We ran r2SCAN with HSE06 band edges on GaN(000$\bar{1}$) covered by Pd$_3$Sn (remark: this method failed its lab check) and found that its n-SBH is 1.15 eV and its p-SBH is 2.00 eV.
When the KNbO$_3$/LaAl$_x$Sc$_{1-x}$O$_3$ (x = 0.25) interface, coherently strained to (001)-oriented SrHfO$_3$ is calculated with a dielectric-dependent hybrid + spin-orbit coupling (remark: this method failed a lab check: barrier for electrons), the conduction band offset of LaAl$_{0.25}$Sc$_{0.75}$O$_3$ with respect to KNbO$_3$ is 3.174 eV.
When substitutional Sn on the Ge/Si site at the NiSi$_{0.5}$Ge$_{0.5}$(10$\bar{1}$)/Si$_{0.5}$Ge$_{0.5}$(111) interface (1.88×10¹⁴/cm²) is calculated with r2SCAN (remark: an idealized interface; this method failed its lab check), the energy at the Ge site in the second atomic layer of NiSi$_{0.5}$Ge$_{0.5}$ relative to the main interface site is 0.16 eV and the energy for Ge-site substitution in the NiSi$_{0.5}$Ge$_{0.5}$ interior with respect to the main interfacial site is 0.48 eV.
We ran r2SCAN+rVV10 with HSE06 band edges on Al$_4$CO$_4$(010) [Cmc2$_1$] on top of WS$_2$(0001) [P6$_3$/mmc] and found that its valence band offset of Al$_4$CO$_4$ with respect to WS$_2$ is -2.93 eV and its conduction band offset of Al$_4$CO$_4$ with respect to WS$_2$ is 0.77 eV.
We ran r2SCAN+rVV10 with HSE06 band edges on Pt(111) [Fm$\bar{3}$m] on top of Te$_2$O$_5$(001) [P2$_1$] (remark: this method failed a lab check: a barrier's change between two metals on one substrate) and found that its n-SBH is 1.06 eV and its p-SBH is 2.28 eV.
We ran r2SCAN on the a-HfO$_2$/largely disordered Sr$_3$Be interface, interfacial oxygen 7 nm⁻² (remark: a learned potential made the glass) and found that its workfunction of the detached gate metal is 2.759 eV.
We ran r2SCAN+rVV10 with HSE06 band edges on Ir(111) on CaTiO3(100) (orthorhombic perovskite structure) and found that its n-SBH is 0.57 eV.
We ran r2SCAN+rVV10 with HSE06 band edges on SrTiO$_3$(100) [Pm$\bar{3}$m] on top of Ta$_2$O$_5$(110) [C2/c] and found that its valence band offset of SrTiO$_3$ with respect to Ta$_2$O$_5$ is 0.30 eV and its conduction band offset of SrTiO$_3$ with respect to Ta$_2$O$_5$ is -1.05 eV.
When a Re(0001) coating on Pd$_2$Si(11$\bar{2}$1) is calculated with r2SCAN+rVV10, the W$_{sep}$ is 3.93 J/m2, the interfacial work of adhesion (bounded above by 2γ of the metal) is 3.93 J/m2, the contact angle (CA) is 77 ° and the interfacial distance is 2.01 angstrom.
When the a-Al$_2$O$_3$/ZrSi$_3$ interface is calculated with r2SCAN with HSE06 band edges (remark: a learned potential made the glass; doubtful), the p-SBH is 4.347 eV.
We ran r2SCAN on the a-HfO$_2$/crystalline Mo$_3$W interface, interfacial oxygen 7 nm⁻² (remark: a learned potential made the glass; this method failed its lab check) and found that its effective gate work function φ$_m$,eff is 4.348 eV.
We ran r2SCAN on Pt_Ni substitutional defect at the interface between NiSi(212) and Si(001) (0.56×10¹⁴/cm²) (remark: an idealized interface; this method failed its lab check) and found that its n-type SBH modulation by the interfacial dopant, relative to the undoped contact is 0.00 eV.
When a TiN(001) coating on IrSi(010) is calculated with r2SCAN+rVV10, the W$_{sep}$ is 2.20 J/m2, the interfacial work of adhesion (bounded above by 2γ of the metal) is 2.20 J/m2, the contact angle (CA) is 77 ° and the interfacial distance is 2.07 angstrom.
When a film of BeS(110) [F$\bar{4}$3m] on Cu$_2$O(110) [Pn$\bar{3}$m] is calculated with r2SCAN+rVV10, the W$_{sep}$ is 0.90 J/m2, the shortest nearest-neighbour distance across the interface is 1.58 angstrom and the interface dipole is 0.13 eV.
When P63/mmc BN(0001) on Fm-3m TiC(100) is calculated with r2SCAN+rVV10 (remark: this method missed its lab check), the film electronic permittivity (out-of-plane) is 2.72.
When the In$_{0.0625}$Al$_{0.6875}$Ga$_{0.25}$As/AlAs interface, coherently strained to (001)-oriented GaAs is calculated with HSE06 + spin-orbit coupling, the conduction band offset of AlAs with respect to In$_{0.0625}$Al$_{0.6875}$Ga$_{0.25}$As is -0.159 eV, the valence band offset of In$_{0.0625}$Al$_{0.6875}$Ga$_{0.25}$As with respect to AlAs is 0.210 eV, the computed energy gap of In$_{0.0625}$Al$_{0.6875}$Ga$_{0.25}$As is 1.920 eV and the computed energy gap of AlAs is 1.971 eV.
When 1L phosphorene in contact with HfN(100) is calculated with r2SCAN+rVV10 with HSE06 band edges (remark: this method failed a lab check: a barrier's change between two contacts, against spectra), the n-SBH is 0.15 eV and the p-SBH is 1.368 eV.
We ran r2SCAN+rVV10 on an Ir(111) coating on β-gallia-structured Al$_2$O$_3$(100) and found that its interfacial distance is 2.55 angstrom.
When β-Al0.5In0.25Ga1.25O3/β-AlGaO3 on β-Ga2O3(−201) is calculated with a dielectric-dependent hybrid + spin-orbit coupling (remark: this method failed a lab check: barrier for holes), the valence band offset of β-Al$_{0.5}$In$_{0.25}$Ga$_{1.25}$O$_3$ with respect to β-AlGaO$_3$ is 0.349 eV.
We ran HSE06 + spin-orbit coupling on the CdS$_{1-x}$Se$_x$ (x = 0.1875)/InP interface, coherently strained to (110)-oriented InP (remark: this method failed a lab check: barrier for electrons) and found that its conduction band offset of InP with respect to CdS$_{0.8125}$Se$_{0.1875}$ is 0.214 eV.
We ran r2SCAN with hybrid band edges on 4H-SiC with an a-Al$_{0.9}$Y$_{0.1}$O$_{1.5}$ overlayer (remark: a learned potential made the glass; this method failed a lab check: barrier for electrons) and found that its conduction band offset (Al$_{0.9}$Y$_{0.1}$O$_{1.5}$ minus 4H-SiC) is 0.929 eV.
We ran r2SCAN+rVV10 on Pd(001) on HfSiO4(101) (zircon structure) (remark: this method failed a lab check: a work of adhesion's change between two substrates) and found that its W$_{sep}$ is 1.55 J/m2, its interfacial work of adhesion (bounded above by 2γ of the metal) is 1.55 J/m2 and its contact angle (CA) is 105 °.
When RhRu on amorphous HfO2 is calculated with r2SCAN with HSE06 band edges (remark: a learned potential made the glass; doubtful), the p-SBH is 3.362 eV.
When In0.125Ga0.875As0.9375P0.0625/Al0.3125Ga0.6875As on In0.875Al0.125P(001) is calculated with HSE06 + spin-orbit coupling, the conduction band offset of Al$_{0.3125}$Ga$_{0.6875}$As with respect to In$_{0.125}$Ga$_{0.875}$As$_{0.9375}$P$_{0.0625}$ is 0.323 eV, the valence band offset of In$_{0.125}$Ga$_{0.875}$As$_{0.9375}$P$_{0.0625}$ with respect to Al$_{0.3125}$Ga$_{0.6875}$As is 0.133 eV, the computed energy gap of In$_{0.125}$Ga$_{0.875}$As$_{0.9375}$P$_{0.0625}$ is 0.796 eV and the computed energy gap of Al$_{0.3125}$Ga$_{0.6875}$As is 1.252 eV.
When GaN with an a-Sc$_2$Zn$_2$O$_5$ overlayer is calculated with r2SCAN (remark: a learned potential made the glass), the dielectric film density is 4.424 g/cc and the electronic dielectric constant of the gate insulator is 4.019.
When 1L MoSSe (Se side down) in contact with As(01$\bar{1}$2) is calculated with r2SCAN+rVV10 with HSE06 band edges (remark: this method failed a lab check: a barrier's change between two contacts, against spectra), the n-SBH is 0.82 eV and the p-SBH is 1.127 eV.
We ran r2SCAN+rVV10 on a film of BeS(110) [F$\bar{4}$3m] on ZnO(10$\bar{1}$0) [P6$_3$mc] and found that its W$_{sep}$ is 0.97 J/m2, its shortest nearest-neighbour distance across the interface is 1.53 angstrom and its interface dipole is 0.54 eV.
When a film of CuAu$_3$(100) [Pm$\bar{3}$m] on SrWO$_4$(001) [I4$_1$/a] is calculated with r2SCAN+rVV10, the shortest nearest-neighbour distance across the interface is 2.02 angstrom and the interface dipole is 1.21 eV.
We ran r2SCAN with HSE06 band edges on the a-ZrO$_2$/crystalline ZrAlC$_2$ interface, interfacial oxygen 7 nm⁻² (remark: a learned potential made the glass; doubtful) and found that its p-SBH is 3.427 eV.
We ran r2SCAN+rVV10 on a film of Ti$_2$AlC(0001) [P6$_3$/mmc] on YVO$_4$(110) [I4$_1$/amd] and found that its shortest nearest-neighbour distance across the interface is 2.04 angstrom and its interface dipole is -0.05 eV.
When a film of TbHg(110) [Pm$\bar{3}$m] on Sr$_2$PdO$_3$(001) [Immm] is calculated with r2SCAN+rVV10, the shortest nearest-neighbour distance across the interface is 2.11 angstrom and the interface dipole is 1.59 eV.
When P4/nmm CuMnAs(100) on P2/c InNbO4(11-1) is calculated with r2SCAN+rVV10, the shortest nearest-neighbour distance across the interface is 2.04 angstrom and the interface dipole is 0.05 eV.